Calculated properties

formula & space group & case & functional & result \\
\hline
Al3 Ga1 N4 & Cm, #8 & - & r²SCAN & B0 208 GPa \\
As1 Cd1 In1 S1 & Pmn21, #31 & (100) face & r²SCAN & E_surf 0.50 J/m² \\
As2 Ga2 Rb3 & Immm, #71 & (001) face & LDA & workfunction 1.72 eV \\
S1 Sc2 Se2 & C2/m, #12 & - & AMSET without the carriers' screening of phonons (r2SCAN's bands fitted to HSE06's, with spin-orbit coupling) & μe (AMSET, 600 K) 19 cm²/(V s); (S²σ)_max (n-type, T = 600 K, AMSET) 12.1 μW/(cm K²); Seebeck coefficient calculated with AMSET at 600 K and an electron concentration of 10¹⁹ cm⁻³ -388 uV/K; maximum figure of merit zT under electron doping at 600 K using an assumed lattice thermal conductivity 0.50; AMSET electron mobility along the second-best axis at 600 K 19 cm²/(V s); electron POP scattering rate at 600 K (undoped crystal) 198.2 per ps \\
BaGeTeO6 & P312 & - & r2SCAN+rVV10 & volume 14.5 Å^3/atom \\
O3 Ti1 Tl2 & Pnma, #62 & - & AMSET without the carriers' screening of phonons (r2SCAN's bands fitted to HSE06's, with spin-orbit coupling) & hole mobility at 300 K (AMSET) 2 cm²/(V s); AMSET power factor S²σ at optimal hole doping at 300 K 4.2 μW/(cm K²); thermoelectric power from AMSET for 10¹⁹ holes/cm³ at 300 K 498 uV/K; ZT_max (p-type, T = 300 K, κph assumed) 0.11; second-best-axis μp at 300 K computed with AMSET 2 cm²/(V s); 1/τ_POP (holes, pure crystal, 300 K) 257.5 per ps \\
Ag3 Pt1 & Pm-3m, #221 & - & r²SCAN & net magnetic moment μ 0.00 Bohr magnetons per atom \\
Cu1 Ga8 Sc2 & P4/mmm, #123 & (112) face & r²SCAN & E_surf 0.87 J/m² \\
Ba1 Cl5 Gd1 & C2/c, #15 & - & harmonic phonons (r2SCAN, with PBEsol's Born charges) & min. optical phonon freq. at Γ (DFT-r2SCAN, neg. if imag.) 23 cm^-1; r2SCAN maximum zone-center phonon frequency without the nonanalytic correction 261 cm^-1; lowest r2SCAN vibrational frequency among modes that double the unit cell (negative for an imaginary mode) 8 cm^-1; largest-magnitude imaginary frequency in the r2SCAN phonon spectrum (shown as negative, 0 if none) 0 cm^-1; maximum phonon energy ħω_max (r²SCAN) 280 cm^-1; mode-averaged phonon frequency ω_avg from the r2SCAN meta-GGA 141 cm^-1 \\
Ba1 S4 Y2 & Pnma, #62 & - & Boltzmann equation in r2SCAN & off-diagonal fraction κOD/κL at 300 K (BTE, r2SCAN) 7.00 %; ratio of largest to smallest principal lattice thermal conductivity at 300 K from the phonon Boltzmann equation at the r²SCAN level 2.07; minimum principal component of κph(300 K) from the BTE at the r²SCAN level 2.30 W/m-K; mean phonon Γ/ω at 300 K (r2SCAN BTE) 1.60 %; r2SCAN direction-averaged lattice thermal conductivity κL at 300 K 3.14 W/m-K \\
Cs4 Fe1 O3 & P-1, #2 & - & r2SCAN+U & maximum local magnetic moment 3.23 μ_B; saturation magnetization 0.00 T; min(E_non-FM) − EFM -2 meV per magnetic atom \\
Li2 O9 W2 Zn2 & P-3c1, #165 & temperature: 300 & Boltzmann equation in PET-MAD, on a structure that the potential relaxed and DFT didn't & direction-averaged lattice thermal conductivity at 300 K from the phonon BTE with a machine-learning interatomic potential 1.61 W/m-K; lattice thermal conductivity (LTC) along the highest-LTC direction, MLFF-based BTE, 300 K 1.64 W/m-K; LTC in the most thermally resistive direction at 300 K from the phonon Boltzmann equation with MLIP force constants 1.54 W/m-K; ratio of κL along the most conductive direction to that along the least conductive at 300 K (Boltzmann transport, ML interatomic potential) 1.06; average isotopically pure lattice thermal conductivity at 300 K (BTE, machine-learning potential) 1.66 W/m-K; mean relative phonon linewidth at 300 K (BTE, machine-learning potential) 5.91 % \\